Compound & Symmetry & System & Theory & Remark & Result \\
\hline
4H-carborundum & No. 186 & sulfur at the silicon position (S$_\text{Si}$), on the quasi-cubic site of Si, net spin 1 μB at charge -1 and 0 μB at charge -2 & HSE06 & such energies were too low in their lab check & vertical electron photoionization energy of the defect in charge state -2 0.56 eV; vertical luminescence energy for valence-band hole capture, initial defect charge -2 2.58 eV \\
monoclinic hafnium(IV) oxide & - & fluorine at the oxygen position (F$_\text{O}$), on the O site with 3 Hf neighbours at a mean 2.08 Å, net spin 0 μB at charge +1 and 1 μB at charge 0 & HISS & such values missed their lab check & vertical electron photoionization energy of the defect in charge state 0 1.43 eV \\
alpha-quartz SiO2 & P3221 & interstitial Li, net spin 0 μB at charge +1 and 1 μB at charge 0 & r²SCAN & one charge is never the lowest (negative U); such energies were too low in their lab check & vertical electron photoionization energy of the defect in charge state 0 3.09 eV; vertical luminescence energy for valence-band hole capture, initial defect charge 0 3.51 eV \\
monoclinic zirconium(IV) oxide & - & silicon at the zirconium position (Si$_\text{Zr}$), net spin 1 μB at charge +1 and 0 μB at charge 0, in a metastable form at charge +1 & DD-r2SCAN & the host also self-traps holes; such values missed their lab check & E$_{opt}$ (vertical), hole photoionization to the valence band from charge +1 2.64 eV \\
monoclinic indium gallium zinc oxide & No. 10 & osmium at the gallium position (Os$_\text{Ga}$), with its cations ordered, net spin 2 μB at charge +1 and 3 μB at charge 0 & HSE06 & a lower electronic state was found; such energies were too low in their lab check & vertical electron photoionization energy of the defect in charge state 0 1.48 eV; vertical luminescence energy for valence-band hole capture, initial defect charge 0 1.54 eV \\
monoclinic gallium sesquioxide & - & carbon interstitial defect (C$_\text{i}$), net spin 1 μB at charge -1 and 0 μB at charge -2 & HISS & such values missed their lab check & vertical electron photoionization energy of the defect in charge state -2 2.29 eV \\
beta-trisilicon tetranitride & No. 176 & antimony at the silicon position (Sb$_\text{Si}$), net spin 1 μB at charge -2 and 0 μB at charge -3 & r²SCAN & it has rearranged away from the named sites; such energies were too low in their lab check & vertical electron photoionization energy of the defect in charge state -3 1.90 eV; vertical luminescence energy for valence-band hole capture, initial defect charge -3 3.09 eV \\
alpha-aluminum(III) oxide & - & iridium at the aluminum position (Ir$_\text{Al}$), net spin 2 μB at charge -2 and 1 μB at charge -3 & DD-r2SCAN & one charge is never the lowest (negative U); the spin is unsure; such values missed their lab check & vertical electron photoionization energy of the defect in charge state -3 4.52 eV; vertical luminescence energy for valence-band hole capture, initial defect charge -3 5.62 eV \\